Simulation summary

Ca2Ag (I4/mcm) was studied in r2SCAN, where its formation energy equals -0.22 eV per atom. Gd2Cu2S5 (P42/m, #84) was studied in HSE06, where its formation energy equals -1.23 eV per atom. Sr3SiN3 (R-3) was studied in MACE-MPA-0+D3(BJ) (machine-learned potential), where its formation energy equals -1.07 eV per atom. ZrFeRhTl (F-43m, #216) was studied in WC (remark: doubtful: it includes the strain energy of another functional's geometry), where its formation energy equals -0.18 eV per atom.